Task: estimate the r2SCAN molecular dynamics result for the recoil ejection of SH from the surface of H-modified monolayer MoS2 (1.4 H/nm²) (SH launched as a whole with 3.371 eV along the outward normal, its S having 3 bonds to surface Mo and lying 1.06 Å below the outermost atom, 1.40 nm² surface cell, T = 0 K, single trajectory).
Answer: maximum restoring force on SH 2.20 eV/Å, outward z-displacement of SH at the point of maximum force 0.570 angstrom, polar ejection angle θ of SH at the moment of escape 16 °, E_trans,∥(SH) on clearing the surface 0.02 eV, E_kin (rot. + vib.) of the outgoing SH as it escapes the surface 0.09 eV and slab KE as the SH fragment clears the surface 0.39 eV